We ran r2SCAN+rVV10 on the band of the Hf-O stretch of OH bonded to Hf (mixed with the motion of the slab's own bonds; the highest in wavenumber of 3 such; one mode per cell) at the reacting site before the step Hf-O-H* + TiCl4 → Hf-O-TiCl3* + HCl (earlier: HfCl4 binds at O-H and loses Cl as HCl, then H2O replaces the grafted group's Cl with OH, releasing HCl (three times)) on SiO2(101) (α-cristobalite, 4.9 single silanols/nm²) (cell covering 1.6 square nanometres) and found that its mean length of the bonds involved in the stretch is 1.916 Å and its Cartesian harmonic force constant k coupling the two atoms along their bond is 25.1 eV/Å².

When Sc on Zn's site in wurtzite ZnO (P63mc) (charge +1) is calculated with PBEsol (partly with r2SCAN force constants) + T-matrix (remark: not checked against measurements; the defect's scattering is probably a little low; a charged defect's resonance can depend on the cell's size), the ν_res, lowest resonant scattering frequency of phonons, sharp or broad, from phase shifts is 2.7 THz.

We ran r²SCAN on a Zn atom (bonded to 4 O; 2.42 Å from the defect) at interstitial H (charge -1; as a hydroxyl; nearest metals Zn at 2.2 Å, Zn at 2.3 Å, Zn at 2.4 Å, Zn at 2.4 Å and Zn at 2.5 Å) in amorphous InZnO_x (In/Zn = 1/5) (remark: not checked against measurements; a learned potential made the glass; metals trap two of the electrons, and in HSE06 such forms are almost never as stable as charge +1; includes a lasting rearrangement of the glass; without the cell's charged background, about 0.2 eV higher per unit of positive charge; with the core hole its sign may differ) and found that its ΔEB(Zn 1s, initial state) with respect to the pristine-film Zn average is 0.16 eV and its Zn 1s binding energy shift without final-state effects, relative to the same atom in the absence of the defect is 0.04 eV.

We ran r2SCAN ΔSCF on r2SCAN+rVV10 geometries on a C atom (bonded to 4 C) of intact adsorbed tBuCOOH on bare Co(0001) (coverage 1.19 per nm²) (remark: not checked against measurements) and found that its initial-state part of the C 1s shift (relative to C bonded to 4 C in gaseous tBuCOOH, after adding the adsorbate-free surface's work function) is 1.57 eV.

When an SnS-type monolayer of SiSe (uniform polarization reversal at fixed lattice, s is the path length over all atoms) is calculated with r2SCAN+rVV10 (remark: not checked against measurements), the polar displacement of the metal atoms along the armchair direction at s = 0.4 Å is 0.55 Å, the polar displacement of the metal atoms along the armchair direction at s = 0.8 Å is 0.29 Å, the polar displacement of the metal atoms along the armchair direction at s = 1.26 Å is 0.05 Å, the polar displacement of the metal atoms along the armchair direction at s = 1.61 Å is 0.00 Å and the polar displacement of the metal atoms along the armchair direction at s = 2 Å is 0.00 Å.

When a magnesium dopant on a gallium site complexed with a cadmium dopant on a gallium site in wurtzite gallium(III) nitride (energetically preferred configuration in each charge state) is calculated with HSE06 (remark: not checked against measurements), the algebraically smallest eigenvalue of Pij, the elastic dipole tensor, in the 0 charge state (positive if the crystal expands) is 11.2 eV, the P2 (q = 0), elastic dipole tensor eigenvalue with P1 ≤ P2 ≤ P3 (positive for expansion) is 14.3 eV and the elastic dipole tensor, max. principal value (q = 0, > 0 for expansion) is 18.7 eV.

We ran PBEsol on the band of the twist of BH2 bonded to two Ge (mixed with the wag of H bonded to B and Ge; one mode per cell) at the reacting site after the step B2H6(g) → BH3* + BH3(g) (at the two atoms of one dimer (bare Ge and bare Ge)) on otherwise hydrogen-saturated 2×1 germanium (001) surface (cell covering 2.6 square nanometres) (remark: not checked against measurements; the product may have lower forms) and found that its absolute IR intensity A per cell (E-field perpendicular to the surface) is 0.0 km/mol.

We ran PBEsol on the band of the O-H stretch of hydrogen-bonded OH bonded to two Hf (the higher in wavenumber of 2 such; one mode per cell) at the reacting site after the step O-H* + SiCl4 → O-SiCl3* + HCl on hydroxylated (-111)-oriented monoclinic HfO2 surface with 2.3 × 10¹⁴ terminal and 2.3 × 10¹⁴ bridging OH per cm² (cell covering 1.3 square nanometres) (remark: not checked against measurements; the product may have lower forms) and found that its absolute IR intensity A per cell (E-field perpendicular to the surface) is 46 km/mol.

When intact adsorbed Ru(EtCp)2 on a-Si3N4 with 4.3 NH2/nm² and 4.3 NH/nm² (at a coverage of 0.86/nm²) is calculated with r2SCAN on r2SCAN+rVV10 geometries (remark: one small patch, and a learned potential made the glass; the surface is metastable, as it has a lower form), the change in the vacuum energy level from the adsorbate-free to the adsorbate-covered surface is 0.09 eV.

When the silicon vacancy complexed with a sulfur dopant on a carbon site in 4H-silicon carbide (energetically preferred configuration in each charge state) is calculated with DD-r2SCAN (remark: not checked against measurements), the V_rel (q = -1, EF = VBM) is 8.1 Å^3, the relaxation volume at charge -1, Fermi level at the bottom of the conduction band is 7.6 Å^3, the biaxial strain coefficient of the formation energy ((001) plane, tensile strain positive) in charge state -1, Fermi energy at the valence-band maximum is -145 meV/%, the lowest slope of formation energy vs. tensile strain among defect orientations, uniaxial stress along [100], charge -1, Fermi level at the valence band maximum is -76 meV/% and the max ∂E_form/∂ε for [100] uniaxial stress, tension positive, maximum taken over orientations, charge state q = -1, εF = VBM is -35 meV/%.

When the gas-phase protolysis W(CH3)6 + CH3OH → W(CH3O)(CH3)5 + CH4 is calculated with transition-state theory with Eckart tunneling on r2SCAN-D4//ωB97X-D3(BJ) (remark: the same calculation in ωB97M-V missed its lab check on rates), the log10 k at 100 °C (high-pressure limit, k in cm³ molecule⁻¹ s⁻¹) is -19.7, the log10 k at 200 °C (high-pressure limit, k in cm³ molecule⁻¹ s⁻¹) is -18.9, the log10 k at 300 °C (high-pressure limit, k in cm³ molecule⁻¹ s⁻¹) is -18.3 and the log10 k at 400 °C (high-pressure limit, k in cm³ molecule⁻¹ s⁻¹) is -17.8.

When the wet-etch step in which aqueous H2O2 breaks the Sc-O bond of the Sc2O3 cluster model Sc(OH)F(H2O)-OSc(OH)2(H2O) while keeping its own O-O bond (3 additional explicit waters, etchant concentration 1 mol/L, via initial coordination of the entering group to the metal) is calculated with ωB97M-V/C-PCM//B3LYP-D4 (remark: this method missed its lab check; the metal has fewer neighbors than in many solids, so may react far more easily than its film; the metal may hold too few waters; ωB97M-V's barriers on metals are below measured ones; forms with a further bridge, which can be much lower, were left out), the ΔG‡ at 25 °C (maximum rise in G from the reactants or any prior on- or off-path minimum) is 46.5 kJ mol⁻¹ and the log10 of the reaction rate per bond in 1/s from the Eyring equation at 25 °C with 1 M etchant is 4.7.